Computed values

SCAN run on SiGe2N4 (space group P2_1/m), (010) slab, 4.5 Å film finished: electron affinity χ = 5.50 eV
r2SCAN meta-GGA run on MgLa2NbO6 (space group R-3), (11-20) slab, 11.4 Å film finished: electron affinity χ = 2.88 eV
HSE06 hybrid DFT run on CuGa2AsTe2, (100) film, about 10 Å thick (on the ordered crystal's own axes), with Sb for the outermost As finished: electron affinity χ = 3.96 eV
N12-SX run on Tl2ZrBr6, (001) film, about 12 Å thick (on the ordered crystal's own axes), with I for the outermost Br finished: electron affinity χ = 3.36 eV